Formula  Symmetry  System  Functional  Remark  Result
hexagonal HfTaCu2  #187  -  PET-OMAD-S (machine-learned potential)  -  second-order elastic constant C44 38.23 GPa; polycrystalline Poisson's ratio ν (Hill average) 0.427; polycrystalline longitudinal elastic wave velocity v_l 3.590 km/s; shear sound speed (polycrystalline) 1.283 km/s; Θ_D (elastic) 172.9 K
O3-NaRhO2  #166  -4.5% isotropic strain within the (0001) plane  DFT (PBEsol)  without LO-TO splitting  ω_max(Γ) 542 1/cm